Computed values

We ran HSE06 on a film, in (0001) orientation, of Ru4Co (about 11 Å thick ({111} on the underlying cubic axes), with Fe for the outermost Ru) (remark: doubtful) and found that its E_vac − EF is 4.41 eV.

When a film, in (001) orientation, of Y5InTe4 (about 9 Å thick (on the ordered crystal's own axes), with Tl for the outermost In) is calculated with PBEsol, the E_vac − EF is 3.28 eV.

We ran rev-vdW-DF2 on the Nb2Ir2In(1 0 0) surface (P4/mbm, No. 127) (11.5 Å film) and found that its E_vac − EF is 4.48 eV.

When a film, in (100) orientation, of Y2Au2Pb (about 8 Å thick, with Ag for the outermost Au) is calculated with r²SCAN, the E_vac − EF is 3.48 eV.

We ran r2SCAN+SOC on the (100) surface of Sc5AsTe5 (C2/m) (12.0 Å film) and found that its E_vac − EF is 3.92 eV.

When the RuAsTe(0 0 1) surface (P21/c, No. 14) (11.7 Å film) is calculated with optB88-vdW (remark: doubtful), the E_vac − EF is 4.82 eV.

When the (001) surface of HfTi4C5 (I4/m) (8.7 Å film) is calculated with r2SCAN+D3(BJ)+SOC, the E_vac − EF is 4.27 eV.

When the Fe2Co(10-10) surface (P-3m1, No. 164) (6.9 Å film) is calculated with PBEsol, the E_vac − EF is 4.46 eV.

When the (100) surface of YMn2GeSi (I4mm) (5.8 Å film) is calculated with r²SCAN (remark: doubtful), the E_vac − EF is 4.02 eV.

When the (100) surface of GdPd2Si (Pnma) (7.3 Å film) is calculated with HISS, the E_vac − EF is 4.51 eV.

We ran r2SCAN+SOC on the (110) surface of ZrAu2Al (Fm-3m) (7.0 Å film) and found that its E_vac − EF is 4.32 eV.

We ran HSE03 on a (010) film of SrAg2In5 (about 12 Å thick (on the ordered crystal's own axes)) and found that its E_vac − EF is 4.03 eV.